Zn2TeSe in I-42d, wavelength: 1550
functional: crystal optics for second-harmonic generation (r2SCAN+rVV10's bands, shifted to HSE06's gap)
optical birefringence at 1550 nm: 0.012
minimum phase-matchable second-harmonic wavelength λ_SH: 2454 nm